Calculated properties

According to RPBE, a near-interface N dangling bond back-bonded to two Si for Si3N4 on polar Al0.25Ga0.75N faces (3.3 Å into the amorphous Si3N4 from interface 2, the N face, (000-1), of Al0.25Ga0.75N against Si3N4, total charge 0, reaction: N• + H2 → N-H + H) (remark: one path at one site in one model; not checked against measurements) has a reaction energy from isolated reactants to isolated products of 0.61 eV.
At the RPBE level, In at the coincidence interface of Ru(0001) with Ti-terminated TiN(111) (one solute atom per 1.01 nm², matched at 16:13 surface cells, rotated by 13.9°, TiN strained by 0.3% and 0.3%) (remark: the same calculation in r2SCAN missed its lab check; an idealized interface, with no sites tried inside the TiN; the conductor would break within itself first) shows a Rice-Wang ΔW_sep per solute, solute retained on the cleaved TiN surface (< 0 embrittling) of -1.08 eV.
At the DFT (r2SCAN) level, interstitial H in amorphous In-Y oxide (In:Y = 5:1) (remark: a learned potential made the glass; probably too shallow; leaves out levels buried in the valence band) shows a SD over sites of the filled KS level of H, q = -1 of 0.14 eV.
According to DD-PBE0 on HSE06 geometries, a nearest-neighbor Zn_Ga–Li_i pair in β-Ga2O3 (charge +1, spin 1/2, on the Ga site with 4 O at a mean 1.84 Å, about C1 symmetry, nucleus: Li with 4 O at 1.74 to 2.12 Å, 1 Ga at 2.27 Å and 1 Zn at 2.27 Å, part of the defect, 3.55 Å from the atom with the most spin) has a ⁷Li isotropic hyperfine coupling constant of -0.07 MHz, an anisotropic ⁷Li hyperfine constant b (A∥ = a + 2b) of 0.48 MHz, a quadrupole coupling constant χ(⁷Li) of -0.32 MHz and a spin-up minus spin-down electron count in the atom's Voronoi cell of 0.000 electrons.
According to r²SCAN+rVV10, the removal of one surface atom as SiF4(g) on restructured form of adsorbate-free C54-TiSi2(001) after adsorbing 30.6 F per nm² (lateral cell area of 1.57 nm²) (remark: not checked against measurements; a rebuilt layer, which a real surface needn't reach; an upper bound) has a minimum removal energy over the sites sampled, any ligands coming from the surface of 0.60 eV.
At the DFT (r2SCAN) level, a Zn atom (bonded to 3 O; to 4 O without the defect; 2.32 Å from the defect) at an O vacancy (charge 0; the missing O was bonded to 1 In and 2 Zn; nearest metals Zn at 1.7 Å, In at 1.8 Å, Zn at 2.3 Å, Zn at 3.4 Å and Zn at 3.5 Å) in amorphous In-Zn oxide (In:Zn = 1:1) (remark: not checked against measurements; a learned potential made the glass; the structure isn't a minimum in HSE06; with the core hole its sign may differ) shows a Zn 1s XPS binding energy shift (initial-state approximation) referenced to the mean of all Zn sites in the defect-free film of 0.96 eV and an initial-state Zn 1s core-level binding energy shift relative to the same atom in the defect-free structure of 0.91 eV.
According to optB88-vdW//rev-vdW-DF2, the reaction RuCp2* → Ru(cyclo[CCHCHCHCH])(Cp)* + H* on Ru(10-15) precovered with 8.9 CO per nm² (simulation cell of 1.69 nm² in the surface plane) (remark: the same calculation in rev-vdW-DF2 missed its lab check on clean surfaces' barriers; an adsorbate's ring lies on the surface, and has nearly left its metal) has a barrier height from the adsorbed reactant to the transition state of 1.10 eV.
At the r²SCAN on HSE06 geometries level, Lu_Hf in monoclinic HfO2 (P2_1/c) (charge +1, spin 1, about C1 symmetry, nucleus: O with 3 Hf at 2.05 to 2.15 Å, 2.66 Å from the atom with the most spin) (remark: a lower, rearranged state exists; the sign means little, as η is near 1) shows a ¹⁷O C_Q of -1.00 MHz.
At the LAK on r²SCAN geometries level, InN:O (P6₃mc) with [O] = 4.5×10²⁰ cm⁻³ (1.39% of N sites) (regularly spaced neutral dopants, constrained to the pristine r2SCAN cell, no SO coupling) (remark: not checked against measurements) shows a Fermi level relative to the conduction band minimum of the undoped host at the same electron concentration with a jellium background of 1.181 eV.
According to LAK ΔSCF on r²SCAN geometries, an O atom (of a hydroxyl; neighbours Zn at 2.08 Å (which has 5 O), In at 2.23 Å (6 O), In at 2.28 Å (7 O); H at 0.973 Å; 0.97 Å from the defect) at interstitial H (charge +1; as a hydroxyl; nearest metals Zn at 2.5 Å, In at 2.7 Å, Zn at 2.7 Å, In at 2.8 Å and Ga at 3.1 Å) in amorphous In-Ga-Zn-O (In:Ga:Zn = 2:3:1) (remark: a learned potential made the glass; includes a lasting rearrangement of the glass; without the cell's charged background, about 0.2 eV higher per unit of positive charge) has an O 1s chemical shift in binding energy, referenced to the average of all O sites in the defect-free film of 1.12 eV.
At the DFT (r2SCAN) level, an O atom (bonded to 1 Ga and 2 Zn; to 2 Ga and 1 Zn without the defect; 3.86 Å from the defect) at an O vacancy (charge 0; the missing O was bonded to 2 Ga and 1 Zn; nearest metals Ga at 1.6 Å, Ga at 1.7 Å, Zn at 2.6 Å, Ga at 3.0 Å and Ga at 3.3 Å) in amorphous ternary oxide containing gallium and zinc in a mole ratio of 5 to 1 (remark: not checked against measurements; a learned potential made the glass; with the core hole its sign may differ) shows an O 1s XPS binding energy shift (initial-state approximation) referenced to the mean of all O sites in the defect-free film of -0.27 eV and an initial-state O 1s core-level binding energy shift relative to the same atom in the defect-free structure of -0.32 eV.
According to HSE06-D3//r²SCAN+rVV10, EtSH adsorbed on Ge(110), with one H on each top Ge atom (molecular adsorbate, areal density 0.74 nm⁻²) (remark: not checked against measurements) has an E_ads (negative for stable adsorption) of -0.35 eV.
At the LC-ωPBE-D3(BJ)/SMD//B3LYP-D4 level, aqueous Si–H hydrolysis on silicon with NH3 as promoter (cluster model: Si(SiH3)2F-H) (3 extra explicit H2O, [etchant] = 1 M, associative pathway) (remark: this method missed its lab check) shows a Gibbs free energy of the reactant complex relative to the separated reactants at 25 °C of 21.1 kJ/mol, a Gibbs free energy of the first transition state (Si-O bond formation and H transfer) relative to the separated reactants at 25 °C of 21.3 kJ/mol, a G(adduct intermediate) − G(separated reactants) at 25 °C of 12.1 kJ/mol, a G(TS2) − G(separated reactants) for the Si–H bond-breaking and H-transfer step at 25 °C of 54.2 kJ/mol and a Gibbs free energy of the product complex relative to the separated reactants at 25 °C of -63.8 kJ/mol.
According to RPBE//rev-vdW-DF2, dissociation of adsorbed Zr(C2H4)I3 into adsorbed ZrI3 and C2H4 on the Al-terminated (110) surface of D0₂₃ ZrAl3 (remark: this method puts whole depositions too far uphill) has a surface reaction energy ΔE, each adsorbate in its own cell of 0.08 eV.
At the HSE06 (relaxed in HSE06) level, interstitial H in amorphous In-W-O with an In/W atomic ratio of 5/1 (number of atoms: 165, sample index: 3) (remark: a learned potential made the glass; the activation energy is too high, to judge by measurements on In-Ga-Zn oxides) shows a percolation barrier for migration, referenced to the deepest site, charge +1 of 1.21 eV.
According to DFT (r2SCAN), Be on Ga's site in zinc-blende GaSb (F-43m) (charge -1, atom: Ga with 4 Sb at 2.65 to 2.67 Å, 4.3 Å from the defect) has a ground-state Bader charge of Ga of 0.31 e and a change in Ga Bader charge relative to the perfect crystal of 0.00 e.